First-principles data

VSi2 [I4/mmm, tetragonal] by PBEsol => DOS within ~0.4 eV of E_F 0.428 states/eV per atom